formula	system	theory	remark	result
bilayer of MoSiGeN4 (N-Ge-N-Mo-N-Si-N from the bottom) on MoSiGeN4 (N-Si-N-Mo-N-Ge-N from the bottom) in AbBcBbA AcCbCcA stacking	sites lettered from the bottom, anions in capitals	rev-vdW-DF2	not checked against measurements	energy of this stacking minus that of AbBcBbA BaAcAaB stacking 69.97 meV per unit cell; vertical separation between the closest atomic planes of neighboring layers 3.397 angstrom
antiparallel bilayer of WGe2N4 in AbBcBbA CbBaBbC stacking	sites lettered from the bottom, anions in capitals	LDA	not checked against measurements	energy of this stacking minus that of AbBcBbA BaAcAaB stacking 48.00 meV per unit cell; vertical separation between the closest atomic planes of neighboring layers 3.023 angstrom; wavenumber of the rigid-layer shear mode 7.0 cm^-1; layer-breathing mode (LBM) frequency for rigid layers 18.4 cm^-1